DFT (r2SCAN) run on Hf₂Pd₃Pt₃ (Pmmm, No. 47) finished: elastic constant (C11) = 336 GPa, elastic constant (C12) = 161 GPa, elastic constant (C13) = 176 GPa, elastic constant (C22) = 332 GPa, elastic constant (C23) = 167 GPa, elastic constant (C33) = 335 GPa
r2SCAN+U shifted to the HSE06 gap run on YCrF7 (P21/c) finished: onset of direct absorption at 1 per μm = 3.10 eV, computed onset above band gap = 0.03 eV, onset of direct absorption at 10 per μm = 4.47 eV, direct absorption at 589 nm = 0.00 per μm, efficiency of an ideal solar cell 0.5 μm thick by direct absorption = 2.2 %
r2SCAN+U+rVV10 run on (NH₄)₂Mn(H₂P₂O₇)₂·2H₂O (P1̄, No. 2) finished: mean Bader basin volume (N) = 16.1 Å³, mean Bader basin volume (H) = 2.0 Å³, mean Bader basin volume (Mn) = 9.8 Å³, mean Bader basin volume (P) = 2.9 Å³, mean Bader basin volume (O) = 17.0 Å³
DFT (r2SCAN) run on Zr₄IrPd (Cmmm, No. 65) finished: permittivity at 633 nm (ε1) = -3.6, permittivity at 633 nm (ε2) = 25